## reconstruction of clean monoclinic HfO₂(001) in which 2 Br were then put in place of O at 0.9 per nm², recoil ejection of Hf from the surface, one trajectory following a 14.96 eV push of Hf directly away from the surface along its normal, 5 Hf-O and 1 Hf-Br bonds holding it, 1.92 Å beneath the uppermost atom, 1.06 nm² cell at 0 K
r2SCAN molecular dynamics results
remark: may be off, as the trajectory didn't conserve energy well
ΔPE at 132.54 fs: 10.72 eV
ΔPE at 175.61 fs: 11.01 eV
ΔPE at 230.59 fs: 11.20 eV
ΔPE at 283.27 fs: 11.78 eV
ΔPE at 346.27 fs: 11.48 eV

## Cl/Si(100)-(2×1) (two Cl per dimer, one on each atom), one impact of a neutral 75 eV Ar atom, incident along the normal, aimed at a point 0.1 Å from the middle of the widest gap between the top atoms, on a line that passes 1.90 Å from Si 1.2 Å below the top and 0.15 Å from Si 2.5 Å below the top, slab at 0 K, depth below the host's uppermost atom (above it counts as negative)
r2SCAN molecular dynamics results
remark: one trajectory, not a mean
ΔPE at 523.4 fs: 13.12 eV